Formula  Space group  System  Method  Theoretical width of the largest electronic gap close to E_F [eV]  Theoretical energy gap between occupied and unoccupied states [eV]
Ga3Al2N4P  Cm  neutral phosphorus-on-gallium antisite (P_Ga) (site 3 of 3), 30-atom cell  DFT (LDA)  0.691  0.691